Simulation summary

According to BEEF-vdW on rev-vdW-DF2 geometries, an ordered monolayer of the thiol C6H5F9S (R-SH → RS* + H*, R = 1H,1H,2H,2H-perfluorohexyl, H* on a surface anion) on clean GaN(101̄0) (3.04 molecules per nm², 1 per cell) (remark: this kind of calculation missed its lab check; such changes were mostly too negative) has a change in work function on coating (the step in the vacuum level, with no band bending) of 0.99 eV. At the r2SCAN+rVV10 on rev-vdW-DF2 geometries level, an ordered monolayer of the carboxylic acid C7H5F9O2 (R-COOH → RCOO* + H*, R = 1H,1H,2H,2H-perfluorohexyl, H* on a surface anion) on pristine (101̄0) surface of wurtzite ZnO (2.39 molecules per nm², 2 per cell) (remark: this kind of calculation missed its lab check; such changes were mostly too negative) shows a change in work function on coating (the step in the vacuum level, with no band bending) of 0.38 eV. At the rev-vdW-DF2 level, an ordered monolayer of the phosphonic acid C8H19O3P (R-PO(OH)2 → RPO3H* + H*, R = octyl, H* on a surface anion) on uncoated rutile-phase SnO₂(110) (3.11 molecules per nm², 2 per cell) (remark: this kind of calculation missed its lab check; sensitive to the slab's thickness; such changes were mostly too negative; a proton has passed between the heads, so the equation gives their average form) shows a change in work function on coating (the step in the vacuum level, with no band bending) of -1.38 eV. According to BEEF-vdW on rev-vdW-DF2 geometries, an ordered monolayer of the phosphonic acid C11H23O3P (R-PO(OH)2 → RPO3H* + H*, R = undec-10-enyl, H* on a surface anion) on pristine (101) face of TiO₂ in the anatase structure (3.45 molecules per nm², 2 per cell) (remark: this kind of calculation missed its lab check; such changes were mostly too negative) has a change in work function on coating (the step in the vacuum level, with no band bending) of -0.84 eV.